Formula  Space group  System  Method  Remark  Result  experiment
GaScMgO₄  R3m  neutral Mg-on-Ga antisite, 28-atom cell  r²SCAN  -  total spin magnetic moment of the cell 1 Bohr magnetons; maximum spin magnetic moment on a single atom 0.282 Bohr magnetons  -
Zn₂SrAsSb  P3m1  -  MACE-MPA-0 (machine-learned potential)  -  volume 25.5 Å3/atom  -
SnScGeSbSe₅  P3m1  -  rVV10  -  volume 26.2 Å3/atom  -
Zn₃Cd₂MgO₆  P3m1  neutral Zn vacancy defect (site 3 of 3), 36-atom cell  GGA-PBE  -  average outward breathing displacement of the defect's nearest neighbours 0.517 angstrom; greatest distance moved by any host atom 0.643 angstrom  -
2H-SiC  P63mc  (10-10) surface, 8.0 Å film, hydrogen-capped  GGA-PBEsol  -  surface formation energy with respect to the bulk and H₂ molecules 0.009 J/m^2  -
BiFeI  Pmn2₁  -  GGA-PBE  -  calculated bandgap energy 0.00 eV  -
NiRhAs  P4/nmm  (100) surface plane, 5.3 Å film  r²SCAN  -  calculated bandgap energy 0.00 eV  -
InGa2AlSb4  P3m1  (11-20) surface, 4.4 Å film  GGA-PBEsol  -  average nearest-neighbour interatomic distance 2.632 angstrom; vertical distance between the film's topmost and bottommost nuclei 3.109 angstrom; shortest nearest-neighbor distance 2.598 angstrom  -
hcp Al  -  (10-11) surface plane, 10.9 Å film  PET-MAD-S 1.6 (machine-learned potential)  -  surface energy σ 0.95 J/m^2  Al (fcc, Fm-3m): mean surface energy 1.169 J/m² (polycrystal, ultrasonic measurement)
Cd6MgHg5S6Te6  P31m  -  PET-OMat-S+D3(BJ) (machine-learned potential)  -  isotropic shear modulus μ (Hill approximation) 12.51 GPa; Hill Young's modulus EH 34.39 GPa; largest normal-mode wavenumber at the simulation cell's Brillouin-zone center 289.7 cm⁻¹; mixing enthalpy with respect to P3m1 CdHgSTe and P3m1 CdMgSTe 15.39 meV per atom; ν_VRH 0.374; longitudinal wave velocity of the polycrystalline aggregate 3.177 km/s  -
AlIn2Ga3P6  Cm  -  r²SCAN+rVV10  doubtful  electron effective mass 0.33 m0  -
rock-salt ScN  Fm-3m  neutral N vacancy defect, 32-atom cell, Sc-rich  GGA-PBE  -  defect formation energy -0.53 eV  -